Computed values

| compound | case | theory | remark | log10 of the site-normalized net reaction rate in s⁻¹ at 150 °C, with competing channels neglected | log10 of the site-normalized net reaction rate in s⁻¹ at 250 °C, with competing channels neglected | log10 of the site-normalized net reaction rate in s⁻¹ at 350 °C, with competing channels neglected | log10 of the site-normalized net reaction rate in s⁻¹ at 450 °C, with competing channels neglected |
|---|---|---|---|---|---|---|---|
| hydroxylated monoclinic HfO2(-111), with 2.3 terminal OH and 2.3 bridging OH per nm² | reaction Mo(CO)6 → Mo(CO)5* + CO, 1.31 nm² cell, gas at 10 Pa | transition-state theory on ωB97M-V//r²SCAN+rVV10 | r2SCAN+rVV10 missed its lab check on sticking probabilities; with estimated vibrations | -5.2 | -4.3 | -3.7 | -3.2 |